initially bare Ge(100), with buckled dimers (p(2×2)), after adsorbing 7.8 I per nm², 1.28 nm² cell / r²SCAN+rVV10 (remark: a rebuilt layer, which a real surface needn't reach) / mean atoms-in-molecules (AIM) charge by Bader partitioning for added I with Ge coordination number 1 -0.30 e / mean I-Ge bond distance for added I coordinated to 1 Ge 2.551 Å
α-quartz SiO2(10-10) with 7.6 vicinal silanols per nm², after adsorbing 0.8 HCl per nm², 1.31 nm² supercell / r²SCAN+rVV10 / mean atoms-in-molecules (AIM) charge by Bader partitioning for added H with Cl coordination number 1 0.43 e / mean H-Cl bond distance for added H coordinated to 1 Cl 1.335 Å
NH2/H-terminated GaN(10-10) (NH2 on every top Ga, H on every top N) with 4.1 HF nm⁻² adsorbed, 0.99 nm² supercell / r²SCAN+rVV10 / mean atoms-in-molecules (AIM) charge by Bader partitioning for added F with Ga coordination number 1 -0.79 e / mean F-Ga bond distance for added F coordinated to 1 Ga 1.844 Å
rearranged fluorinated hex-La2O3(0001) with F, F-substituted at 1.7 O per nm² (2 F per O), 1.20 nm² supercell / r²SCAN+rVV10 / average Bader partial charge on added F with 4-fold La coordination and at least one bonded La more than 0.6 Å above it -0.81 e / avg. F-La bond length (added F bonded to 4 La, ≥1 of them over 0.6 Å above it) 2.550 Å
initially bare NiSi(010), in the setting Pnma, whose b is the shortest axis, after adsorbing 14.2 O per nm², 1.13 nm² cell / r²SCAN+rVV10 (remark: a rebuilt layer, which a real surface needn't reach; the starting surface has a lower form) / mean atoms-in-molecules (AIM) charge by Bader partitioning for added O with Si coordination number 2 -1.66 e / mean O-Si bond distance for added O coordinated to 2 Si 1.634 Å
HF/fluorinated anatase TiO2(001) at 6.2 HF per nm², with 4.7 terminal F per nm², 1.28 nm² supercell / r²SCAN+rVV10 (remark: a rebuilt layer, which a real surface needn't reach) / mean atoms-in-molecules (AIM) charge by Bader partitioning for added H with O coordination number 1 0.66 e / mean H-O bond distance for added H coordinated to 1 O 0.991 Å
HBr-covered 4H-SiC(11-20) (0.9 HBr per nm², starting from the bare surface), 1.07 nm² supercell / r²SCAN+rVV10 / mean atoms-in-molecules (AIM) charge by Bader partitioning for added H with C coordination number 1 0.05 e / mean H-C bond distance for added H coordinated to 1 C 1.098 Å
initially bare Nb(110), after adsorbing 6.5 N per nm², 0.92 nm² cell / r²SCAN+rVV10 (remark: a rebuilt layer, which a real surface needn't reach) / mean atoms-in-molecules (AIM) charge by Bader partitioning for added N with Nb coordination number 5 -1.67 e / mean N-Nb bond distance for added N coordinated to 5 Nb 2.143 Å